{"compound": "Ga-Zn-O in the amorphous phase (Ga:Zn at. ratio 2:1)", "system": "O atom (bonded to 1 Ga and 2 Zn; 2.86 Å from the defect) at an O vacancy holding one H (charge +1; as H on metal; the missing O was bonded to 3 Ga; nearest metals Ga at 1.6 Å, Ga at 2.7 Å, Ga at 3.2 Å, Ga at 3.4 Å and Zn at 3.4 Å)", "method": "HSE06 on r2SCAN geometries", "remark": "such values missed their lab check; a learned potential made the glass; the sign means little, as η is near 1", "quadrupole coupling C_Q of ¹⁷O [MHz]": 4.93}
{"compound": "amorphous In-Ga-Zn oxide (In:Ga:Zn = 2:3:1)", "system": "O atom (bonded to 3 Ga; 2.73 Å from the defect) at an O vacancy (charge +2; the missing O was bonded to 1 In and 2 Ga; nearest metals Ga at 2.0 Å, In at 2.0 Å, Ga at 3.0 Å, Ga at 3.1 Å and Ga at 3.5 Å)", "method": "LAK on r2SCAN geometries", "remark": "such values missed their lab check; a learned potential made the glass; the sign means little, as η is near 1", "quadrupole coupling C_Q of ¹⁷O [MHz]": 2.56}
{"compound": "amorphous In-Ga-Zn oxide (In:Ga:Zn = 3:2:1)", "system": "O atom (bonded to 2 In, 1 Ga and 1 Zn; to 1 In, 1 Ga and 1 Zn without the defect; 3.34 Å from the defect) at an O vacancy (charge +2; the missing O was bonded to 1 In and 2 Ga; nearest metals Ga at 1.7 Å, In at 2.3 Å, Ga at 2.9 Å, Ga at 3.0 Å and In at 3.5 Å)", "method": "DFT (r2SCAN)", "remark": "such values missed their lab check; a learned potential made the glass", "quadrupole coupling C_Q of ¹⁷O [MHz]": 2.62, "field-gradient asymmetry η": 0.57}
{"compound": "In-Ga-O in the amorphous phase (In:Ga at. ratio 1:5)", "system": "O atom (bonded to 3 Ga; 1.90 Å from the defect) at interstitial H (charge -1; as a hydroxyl; nearest metals Ga at 2.3 Å, Ga at 2.5 Å, Ga at 2.6 Å, Ga at 2.7 Å and Ga at 2.9 Å)", "method": "HSE06 on r2SCAN geometries", "remark": "such values missed their lab check; a learned potential made the glass; metals trap two of the electrons, and in HSE06 such forms are almost never as stable as charge +1; includes a lasting rearrangement of the glass", "quadrupole coupling C_Q of ¹⁷O [MHz]": 4.39}
{"compound": "amorphous In-Ga oxide (In:Ga = 1:1)", "system": "O atom (bonded to 2 In and 1 Ga; 3.88 Å from the defect) at interstitial H (charge +1; as a hydroxyl; nearest metals In at 2.5 Å, Ga at 2.7 Å, In at 2.7 Å, In at 2.8 Å and Ga at 2.9 Å)", "method": "LAK on r2SCAN geometries", "remark": "such values missed their lab check; a learned potential made the glass", "quadrupole coupling C_Q of ¹⁷O [MHz]": 4.12}